Simulation summary

| formula | system | theory | E_HOMO − E_vac of the slab after the reaction step with any gaseous product removed [eV] | energy of the slab's lowest unoccupied state relative to the vacuum level after reaction and removal of any gas-phase product [eV] | change in outward dipole moment per cell from the pre-reaction to the post-reaction surface (any gaseous product removed) [e Å] |
|---|---|---|---|---|---|
| α-cristobalite SiO2(101) with 4.9 single silanols per nm² | reaction O-Y(C5H5)2* + H2O → O-Y(C5H5)(OH)* + CpH (co-reactant's ligand exchange; following O-H* + YCp3 → O-Y(C5H5)2* + CpH; the grafted Y is bonded to one O and one OH of the surface), 1.63 nm² cell | r2SCAN+rVV10 | -6.21 | -1.97 | 0.01 |